compound	space group	case	theory	result
YbIr	Pm-3m	-	N12	formation energy -0.35 eV per atom
Rh3Ni	Fmmm	-	HSEsol	mean atomic volume 12.8 Å3/atom
Co2PtNi8	C2/m	-	SevenNet-l3i5 (machine-learned potential)	Hill shear modulus 87.83 GPa; Hill Young's modulus EH 233.5 GPa; isotropic Poisson ratio (VRH) 0.329; longitudinal acoustic velocity (polycrystalline average) 5.730 km s⁻¹; polycrystalline shear wave velocity 2.893 km s⁻¹; Debye temperature from elastic constants 430.9 K
Sr2PtPd3	R-3m	Ga incorporated on the Pt sublattice, 1 in 4	BEEF-vdW	density of states within about 0.4 eV of the Fermi energy 0.443 states/eV per atom
dipotassium hexafluoronickelate (K2NiF6)	Fm-3m	(110)-oriented surface, 5.7 Å film	HISS	computed smallest direct gap 5.670 eV
Cd3Se2Te	Imm2	-	DD-RSH-CAM+SOC	computed widest band gap in the vicinity of the Fermi level 1.457 eV; computed gap between the highest occupied and lowest unoccupied levels 1.457 eV
Zr2NbAu	P4/mmm	(110) surface, 7.3 Å film	DFT (r2SCAN)	density of states within about 0.2 eV of the Fermi energy 1.244 states/eV per atom
SrYNi2Ge4	C2	La incorporated on the Sr sublattice, 1 in 4	DFT (r2SCAN)	density of states within about 0.4 eV of the Fermi energy 0.393 states/eV per atom